First-principles data

alpha-molybdenum trioxide (Pnma), atomically thin sheet, 1 layer
functional: PBE
electron affinity χ: 6.8 eV
observed: MoO3 (Pnma): electron affinity = 6.4 eV